r²SCAN predicts that the (010) surface of MoAlB MAB phase (Cmcm) (remark: on (010), nearest to Al) has a kinetic barrier to dissociative adsorption of H<sub>2</sub> gas with the r2SCAN meta-GGA of 0.24 eV, a DFT-r2SCAN transition-state energy for bond cleavage in H<sub>2</sub> of 0.24 eV and an E<sub>ads</sub>(dissociated H<sub>2</sub>, adjacent fragments, r2SCAN) of -1.22 eV.
r²SCAN+rVV10 predicts that the (211) surface of Re3As7 (Im-3m) has a work function Φ of 4.90 eV.
r²SCAN+rVV10 predicts that the PtSrBa (0001) surface (R-3m) (alternate slab termination) has a work function Φ of 2.85 eV.
r²SCAN+rVV10 gives Sr<sub>9</sub>Tl<sub>4</sub>Na<sub>2</sub>O<sub>12</sub> (C2/m) a volumetric mass density of 6.21 g/cc and an atomization energy per atom of 4.70 eV/atom.
G0W0 from r²SCAN, with the vacuum from r²SCAN gives the AlGa<sub>3</sub>Nd<sub>4</sub>Sr<sub>4</sub>O<sub>16</sub> (001) surface (C2) (against: CdTe) (remark: 4f levels left out) a G0W0 ionization potential of 5.75 eV and an E<sub>vac</sub> − E<sub>CBM</sub> (G_0W_0) of -0.14 eV.
HSE gives Ac4Be3O9 (R3) a computed band gap E<sub>g</sub> of 5.42 eV.
r²SCAN gives Bi<sub>8</sub>Rh<sub>7</sub>Zr<sub>8</sub> (F-43m) an E<sub>f</sub> of -0.75 eV/atom.
r²SCAN+rVV10 gives B1 zirconium carbide a modulus of rigidity of 174 GPa and a Young modulus of 419 GPa. As measured, ZrC (Fm-3m) has a shear modulus of 162 GPa (298 K) and a Young's modulus of 395 GPa (298 K).
HSE predicts that InBe<sub>2</sub>AgSe<sub>4</sub> (I-4) has a computed band gap E<sub>g</sub> of 2.07 eV.
r²SCAN predicts that BiYCaSrO<sub>6</sub> (P-1) has a volume of 14.3 Å3/atom.
r²SCAN+rVV10 predicts that K<sub>4</sub>H<sub>3</sub>N<sub>7</sub>O<sub>21</sub> (P1) has an incompressibility of 16 GPa.
r²SCAN+rVV10 gives GaIn<sub>5</sub>Pt<sub>3</sub>Na (P-3m1) a volumetric mass density of 9.18 g/cc, an atomization energy per atom of 4.07 eV/atom and a total DOS at the Fermi energy of 0.416 per eV per atom.